At the HSE level, non-crystalline 36.2Al$_2$O$_3$–55.1SiO$_2$–8.7La$_2$O$_3$ (mol%) (remark: a learned potential made the glass) shows a calculated electronic gap counting tail states of 5.75 eV. At the r²SCAN level, non-crystalline Ge$_{38}$Sb$_{19}$Se$_{43}$ (remark: a learned potential made the glass) shows a static relative permittivity of 22.3. At the a learned potential level, a-Si-O-N (N/(N+O) = 0.33) shows a density ρ of 2.571 g/cm3, an atomic density of 77.29 atoms/nm³ and a coordination number averaged over all cations of 3.997. According to r2SCAN with HSE06's shift, amorphous Si24Ge15Sb10Se51 (remark: a learned potential made the glass) has a n at 1550 nm of 2.796. At the r2SCAN with HSE06's shift level, non-crystalline 25In$_2$O$_3$–32.5SnO$_2$–30MgO–12.5WO$_3$ (mol%) (remark: a learned potential made the glass) shows a calculated Tauc gap of 3.15 eV and a n at 633 nm of 2.018. At the r²SCAN level, a-Co$_{70}$B$_{20}$Si$_{10}$ (remark: a learned potential made the glass) shows a density ρ of 7.882 g/cm3, an average coordination number of 12.0, an average bond length of 2.397 Å and a formation energy of -0.0544 eV atom⁻¹. According to r2SCAN+rVV10, non-crystalline Ge$_{15}$Te$_{59}$Se$_{26}$ (remark: a learned potential made the glass) has a density ρ of 5.153 g/cm3, a modulus of elasticity in tension of 17.3 GPa, an average coordination number of 2.37, an average bond length of 2.618 Å and a formation energy of 0.00712 eV atom⁻¹. At the r2SCAN+rVV10 level, non-crystalline 37.2Y$_2$O$_3$–42.3ZrO$_2$–8.8Lu$_2$O$_3$–11.7TiO$_2$ (mol%) (remark: a learned potential made the glass) shows a density ρ of 5.686 g/cm3, a modulus of elasticity in tension of 130 GPa, an average number of nearest neighbors per cation of 6.33, an average bond length of 2.219 Å and a formation energy of -3.75 eV atom⁻¹. At the r2SCAN+rVV10 level, non-crystalline Sb$_{33}$Ge$_{17}$S$_{50}$ (remark: a learned potential made the glass) shows a density ρ of 4.109 g/cm3, a modulus of elasticity in tension of 23.9 GPa, an average coordination number of 2.71, an average bond length of 2.478 Å and a formation energy of -0.159 eV atom⁻¹. At the r2SCAN+rVV10 level, non-crystalline Ge$_{20}$Se$_{55}$Te$_{25}$ (remark: a learned potential made the glass) shows a density ρ of 4.641 g/cm3, a modulus of elasticity in tension of 16.4 GPa, an average coordination number of 2.44, an average bond length of 2.473 Å and a formation energy of -0.0830 eV atom⁻¹. At the r²SCAN level, non-crystalline 74.2SiO$_2$–25.8Al$_2$O$_3$ (mol%) (remark: a learned potential made the glass) shows a formation energy of -2.962 eV atom⁻¹. According to r2SCAN with HSE06's shift, non-crystalline 83.3SnO$_2$–12.5SiO$_2$–4.2Al$_2$O$_3$ (mol%) (remark: a learned potential made the glass) has a calculated Tauc gap of 2.53 eV and a n at 633 nm of 1.998.